First-principles data

With GGA-PBEsol, we obtain for the (110) surface of ordered Sn₀.₅Ge₀.₅ [F4̄3m] (hydrogen-terminated film, 11.0 Å thick) a CBM depth below vacuum of 4.15 eV.
With revTPSS, we obtain for the (110) surface of Si (hydrogen-terminated film, 11.5 Å thick) a CBM depth below vacuum of 3.82 eV.
With optB88-vdW, we obtain for the (112̄0) surface of ordered Sc₀.₅In₀.₅N [P3m1] (3.5 Å thick film) a CBM depth below vacuum of 3.30 eV.
With HSE03, we obtain for a 2D form of SnPtSSe₃ (remark: doubtful) a CBM depth below vacuum of 4.69 eV.
With RPBE, we obtain for the (100) surface of rutile GeO₂ [P4₂/mnm] (6.7 Å thick film) a CBM depth below vacuum of 6.27 eV.
Calculations on a 2D form of ordered GaSe₀.₅S₀.₅ [R3m] (number of layers: 1) with HSE06@PBE (remark: doubtful) yield a CBM depth below vacuum of 3.62 eV.
With HSE, we obtain for a 2D form of r-BN (N = 3 layers) (remark: doubtful) a CBM depth below vacuum of 1.14 eV. When BN (cubic, F-43m) is measured, the electron affinity is -0.3 eV.
Calculations on the (11-20) surface of InAlPSb [R3m] (6.3 Å film) with GGA-PBEsol yield a CBM depth below vacuum of 4.89 eV.
With vdW-DF-cx, we obtain for a 2D form of Ge₂PBr [Pmn2₁] (number of layers: 1) a CBM depth below vacuum of 4.21 eV.
With WC, we obtain for the (010) surface of ordered Cd₀.₇₅Zn₀.₂₅S₀.₂₅Se₀.₇₅ [Cm] (4.2 Å thick film) a CBM depth below vacuum of 3.44 eV.
Calculations on the (112̄0) surface of Si₂CGe [P3m1] (3.5 Å thick film) with GGA-PBEsol yield a CBM depth below vacuum of 4.47 eV.
Calculations on a 2D form of SnSSe [C2/m] (number of layers: 1) with r²SCAN+D3(BJ) yield a CBM depth below vacuum of 5.17 eV.
Calculations on the (001) surface of cotunnite-type ThS₂ (4.3 Å thick film) with GGA-PBEsol yield a CBM depth below vacuum of 3.82 eV.
Calculations on a 2D form of ordered Sn₀.₅Ge₀.₅S₀.₅Se₀.₅ [Pmc2₁] (N = 2 layers) with GGA-PBE (remark: doubtful) yield a CBM depth below vacuum of 4.05 eV.
Calculations on the (010) surface of ordered Mg₀.₂₅Cd₀.₅Zn₀.₂₅Te [Cm] (6.9 Å thick film) with GGA-PBE yield a CBM depth below vacuum of 3.67 eV.
With r²SCAN+D3(BJ)-ATM, we obtain for the (010) surface of ordered In₀.₅Ga₀.₅N [Cm] (8.4 Å thick film) a CBM depth below vacuum of 4.56 eV.